PBEsol at r2SCAN's lattice run on β-Si₃N₄, antisite Si on the N sublattice (Si_N), q = +1, point group C3 finished: silicon–nitrogen bond distance in the defect center = 1.933 Å